Simulation summary

According to DFT-PBEsol, the (11-20) surface plane of CsCO3 [#167] (t_film = 11.9 Å) has a work function of 6.13 eV. According to HSE06+D3(BJ), Au on the Ta site (Au_Ta) (site 1 of 2) in 4Hb-tantalum diselenide [#194] (doped with 25% gold) has a density of states within about 0.4 eV of the Fermi level of 0.512 states/eV per atom. At the EAM (force field) level, Co5Pt4Ni4 [#87] (remark: without LO-TO splitting) shows a top optical phonon of 265 cm-1. At the DFT-PBEsol level, F substituting for O (site 1 of 2) in Na5NpO6 [C2/m] (1 in 18) shows a net spin moment of the cell of 1 μB and a largest spin moment on one atom of 0.726 μB.